ZrSnO₄ [P2₁/c, monoclinic] | LDA (remark: doubtful: the cell and its end members may not have kept one structure) | enthalpy of mixing ΔH_mix from the Pa-3 end members SnO₂ and ZrO₂ 75.00 meV atom⁻¹